Compound  Symmetry  System  Theory  Remark  Result
Ta3TiC2  Pm  -  PBEsol+DMFT  -  largest screened d-shell local moment in the paramagnetic phase 0.081 μB; maximum equal-time d-shell moment 1.537 μB; quasi-particle mass in units of the bare band mass 1.035
RhLaAs  I4$_{1}$md  -  PBEsol+DMFT  -  largest screened d-shell local moment in the paramagnetic phase 0.075 μB; maximum equal-time d-shell moment 1.175 μB; quasi-particle mass in units of the bare band mass 1.069
β-molybdenum monoboride  Cmcm  -  PBEsol+DMFT  -  largest screened d-shell local moment in the paramagnetic phase 0.074 μB; maximum equal-time d-shell moment 1.718 μB; quasi-particle mass in units of the bare band mass 1.086
TiS$_{2}$ (titanium disulfide)  P4$_{2}$/mnm  -  PBEsol+DMFT  -  largest screened d-shell local moment in the paramagnetic phase 0.045 μB; maximum equal-time d-shell moment 1.462 μB
RhNaO$_{2}$  R3m  -  PBEsol+DMFT  -  largest screened d-shell local moment in the paramagnetic phase 0.023 μB; maximum equal-time d-shell moment 0.990 μB
AlNi$_{2}$Co  R$\bar{3}$m  -  PBEsol+DMFT  -  largest screened d-shell local moment in the paramagnetic phase 1.179 μB; maximum equal-time d-shell moment 1.734 μB; quasi-particle mass in units of the bare band mass 2.741
TiSi$_{2}$C$_{3}$  P6$_{3}$mc  +1% axial strain in the [0001] direction  PBEsol+DMFT  -  largest screened d-shell local moment in the paramagnetic phase 0.000 μB; maximum equal-time d-shell moment 1.463 μB
In$_{2}$Ni  Fm$\bar{3}$m  -  PBEsol+DMFT  -  largest screened d-shell local moment in the paramagnetic phase 0.038 μB; maximum equal-time d-shell moment 0.942 μB; quasi-particle mass in units of the bare band mass 1.140
Mo$_{2}$Si  I4/mcm  -  PBEsol+DMFT  -  largest screened d-shell local moment in the paramagnetic phase 0.107 μB; maximum equal-time d-shell moment 1.763 μB; quasi-particle mass in units of the bare band mass 1.117
CrAl  Pm-3m  -  PBEsol+DMFT  not the ground state  largest screened d-shell local moment in the paramagnetic phase 2.812 μB; maximum equal-time d-shell moment 3.220 μB
Al$_{2}$FeMn  Fm$\bar{3}$m  -  PBEsol+DMFT  -  largest screened d-shell local moment in the paramagnetic phase 2.566 μB; maximum equal-time d-shell moment 2.926 μB
L21 GaCo$_{2}$Fe  -  +2.4% biaxial strain in (001), no Poisson relaxation  PBEsol+DMFT  -  largest screened d-shell local moment in the paramagnetic phase 2.628 μB; maximum equal-time d-shell moment 2.822 μB
NiVCaSb$_{2}$  F222  -  PBEsol+DMFT  -  largest screened d-shell local moment in the paramagnetic phase 1.794 μB; maximum equal-time d-shell moment 2.577 μB
Mo6CuAl  Pm-3  -  PBEsol+DMFT  -  largest screened d-shell local moment in the paramagnetic phase 0.088 μB; maximum equal-time d-shell moment 1.765 μB; quasi-particle mass in units of the bare band mass 1.110
CoLaP  I4$_{1}$md  +0.8% (001) biaxial strain  PBEsol+DMFT  -  largest screened d-shell local moment in the paramagnetic phase 0.354 μB; maximum equal-time d-shell moment 1.457 μB; quasi-particle mass in units of the bare band mass 1.461
Co$_{2}$La$_{2}$O$_{3}$S$_{2}$  I4/mmm  -  PBEsol+DMFT  not the ground state  largest screened d-shell local moment in the paramagnetic phase 2.817 μB; maximum equal-time d-shell moment 2.855 μB
Cu$_{2}$SrO$_{3}$  Pmmn  -1% axial strain in the [001] direction  PBEsol+DMFT  -  largest screened d-shell local moment in the paramagnetic phase 0.790 μB; maximum equal-time d-shell moment 0.919 μB
AgNi$_{2}$Ta  P4/mmm  -  PBEsol+DMFT  -  largest screened d-shell local moment in the paramagnetic phase 0.101 μB; maximum equal-time d-shell moment 1.045 μB; quasi-particle mass in units of the bare band mass 1.220
IrPdGe$_{2}$  Pmc2$_{1}$  -  PBEsol+DMFT  -  largest screened d-shell local moment in the paramagnetic phase 0.000 μB; maximum equal-time d-shell moment 0.776 μB; quasi-particle mass in units of the bare band mass 1.006
VTlK$_{2}$Se$_{4}$  I$\bar{4}$2m  0.5 GPa  PBEsol+DMFT  -  largest screened d-shell local moment in the paramagnetic phase 0.036 μB; maximum equal-time d-shell moment 1.745 μB
W$_{4}$TiSc  F$\bar{4}$3m  -  PBEsol+DMFT  -  largest screened d-shell local moment in the paramagnetic phase 0.162 μB; maximum equal-time d-shell moment 1.600 μB; quasi-particle mass in units of the bare band mass 1.064
PtRu  P4/nmm  -  PBEsol+DMFT  -  largest screened d-shell local moment in the paramagnetic phase 0.131 μB; maximum equal-time d-shell moment 1.589 μB; quasi-particle mass in units of the bare band mass 1.124
Pd3Ag  Pmm2  -  PBEsol+DMFT  -  largest screened d-shell local moment in the paramagnetic phase 0.102 μB; maximum equal-time d-shell moment 0.685 μB; quasi-particle mass in units of the bare band mass 1.192
NbO (niobium monoxide)  Pm$\bar{3}$m  +1% (110) biaxial strain  PBEsol+DMFT  -  largest screened d-shell local moment in the paramagnetic phase 0.111 μB; maximum equal-time d-shell moment 1.585 μB; quasi-particle mass in units of the bare band mass 1.136
Al$_{4}$ZnRu$_{3}$  Pmmm  -  PBEsol+DMFT  -  largest screened d-shell local moment in the paramagnetic phase 0.026 μB; maximum equal-time d-shell moment 1.369 μB; quasi-particle mass in units of the bare band mass 1.095
Pt$_{4}$Mo  I4/m  -  PBEsol+DMFT  -  largest screened d-shell local moment in the paramagnetic phase 0.129 μB; maximum equal-time d-shell moment 1.801 μB; quasi-particle mass in units of the bare band mass 1.038
Pd$_{2}$Te  P6$_{3}$/mmc  -  PBEsol+DMFT  -  largest screened d-shell local moment in the paramagnetic phase 0.030 μB; maximum equal-time d-shell moment 0.709 μB; quasi-particle mass in units of the bare band mass 1.044
CrB-type manganese monoboride  -  -  PBEsol+DMFT  -  largest screened d-shell local moment in the paramagnetic phase 1.272 μB; maximum equal-time d-shell moment 2.249 μB; quasi-particle mass in units of the bare band mass 3.158
AlCuNiZr  F$\bar{4}$3m  -  PBEsol+DMFT  -  largest screened d-shell local moment in the paramagnetic phase 0.069 μB; maximum equal-time d-shell moment 1.013 μB; quasi-particle mass in units of the bare band mass 1.134
Mo$_{3}$NbTaHf  Cmm2  -  PBEsol+DMFT  -  largest screened d-shell local moment in the paramagnetic phase 0.091 μB; maximum equal-time d-shell moment 1.763 μB; quasi-particle mass in units of the bare band mass 1.063
Ge$_{2}$MnSe$_{4}$  R$\bar{3}$m  1 GPa  PBEsol+DMFT  -  largest screened d-shell local moment in the paramagnetic phase 3.855 μB; maximum equal-time d-shell moment 3.988 μB
Al$_{2}$MoHf$_{3}$  P$\bar{3}$m1  -  PBEsol+DMFT  -  largest screened d-shell local moment in the paramagnetic phase 0.030 μB; maximum equal-time d-shell moment 1.632 μB; quasi-particle mass in units of the bare band mass 1.006